At the r2SCAN+rVV10 shifted to the HSE06 gap level, KCu2IBrCl (P21/m) shows an onset of direct absorption at 1 per μm of 3.70 eV, a theoretical onset above band gap of 0.29 eV, an onset of direct absorption at 10 per μm of 4.29 eV, a direct absorption at 589 nm of 0.00 per μm and an efficiency of an ideal solar cell 0.5 μm thick by direct absorption of 0.8 %.
According to r2SCAN shifted to the HSE06 gap, NaAl(SO4)2 (C2/m) has an onset of direct absorption at 1 per μm of 9.20 eV, a theoretical onset above band gap of 1.40 eV, an onset of direct absorption at 10 per μm of 9.78 eV, a direct absorption at 589 nm of 0.00 per μm and an efficiency of an ideal solar cell 0.5 μm thick by direct absorption of 0.0 %.
At the r2SCAN+rVV10 shifted to the HSE06 gap level, C12H10ClNO2Ru (#2) shows an onset of direct absorption at 1 per μm of 3.58 eV, a theoretical onset above band gap of 0.09 eV, an onset of direct absorption at 10 per μm of 3.80 eV, a direct absorption at 589 nm of 0.00 per μm and an efficiency of an ideal solar cell 0.5 μm thick by direct absorption of 0.9 %.
At the r2SCAN+rVV10 shifted to the HSE06 gap level, C11H9F2NO3 (#4) shows an onset of direct absorption at 1 per μm of 5.67 eV, a theoretical onset above band gap of 0.02 eV, an onset of direct absorption at 10 per μm of 5.69 eV, a direct absorption at 589 nm of 0.00 per μm and an efficiency of an ideal solar cell 0.5 μm thick by direct absorption of 0.0 %.
According to r2SCAN+rVV10 shifted to the HSE06 gap, C11H12N2O2 (P-1) has an onset of direct absorption at 1 per μm of 4.48 eV, a theoretical onset above band gap of 0.05 eV, an onset of direct absorption at 10 per μm of 4.52 eV, a direct absorption at 589 nm of 0.00 per μm and an efficiency of an ideal solar cell 0.5 μm thick by direct absorption of 0.0 %.
At the r2SCAN+rVV10 shifted to the HSE06 gap level, KNa5Se3 (Cmcm) shows an onset of direct absorption at 1 per μm of 2.91 eV, a theoretical onset above band gap of 0.05 eV, an onset of direct absorption at 10 per μm of 3.77 eV, a direct absorption at 589 nm of 0.00 per μm and an efficiency of an ideal solar cell 0.5 μm thick by direct absorption of 5.5 %.
At the r2SCAN shifted to the HSE06 gap level, KLi2VO4 (#121) shows an onset of direct absorption at 1 per μm of 5.52 eV, a theoretical onset above band gap of 0.03 eV, an onset of direct absorption at 10 per μm of 5.68 eV, a direct absorption at 589 nm of 0.00 per μm and an efficiency of an ideal solar cell 0.5 μm thick by direct absorption of 0.0 %.
At the r2SCAN+rVV10 shifted to the HSE06 gap level, K2PtBr4 (potassium tetrabromoplatinate(II)) (#123) shows an onset of direct absorption at 1 per μm of 4.45 eV, a theoretical onset above band gap of 1.70 eV, an onset of direct absorption at 10 per μm of 4.67 eV, a direct absorption at 589 nm of 0.00 per μm and an efficiency of an ideal solar cell 0.5 μm thick by direct absorption of 0.4 %.